Calculated properties

Calculations on Ge4SSe2Te in #6 (uniaxial [010] strain of -3%, laterally clamped) with LDA (remark: doubtful: the gap is so narrow that the bands may be inverted) yield an electron effective mass m* of 0.23 m0.

Calculations on SnPtTe4 in #10 with PBE+D3(BJ) yield a N(E) within ~0.2 eV of EF of 0.369 states/eV per atom.

Calculations on SnSi9 in #8 with GFN1-xTB (tight binding) yield a calculated energy gap of 0.4 eV.

Calculations on YGa2AlN4 in #6 (uniaxial strain ε = -1.6% along [100]) with PET-OMat-S (machine-learned potential) yield a strain energy per atom of 1.869 meV per atom and a σ (uniaxial, tension positive) of -2.835 GPa.

With PET-OMAD-S+D3(BJ) (machine-learned potential), we obtain for KRbY2Cd2As4 in #8 (+3% equibiaxial strain in (001)) a volume per atom of 26 Å³ per atom.

With GGA-PBEsol, we obtain for Pt4SiSn3 in #6 a volume per atom of 18 Å³ per atom.

Calculations on LiSn2Si4 in #38 with r²SCAN+rVV10 (remark: doubtful: it includes the strain energy of another functional's geometry) yield a ΔEf of 0.3 eV atom⁻¹.

With rev-vdW-DF2, we obtain for SiH in #164 (-1% equibiaxial strain in (0001)) (remark: without LO-TO splitting) a top zone-centre optical mode of 2122 cm-1.